First-principles data

Crystal  Space group  Method  net magnetic moment μ [μ_B/atom]
RaPd2Sn  Pmmn  r²SCAN  0.00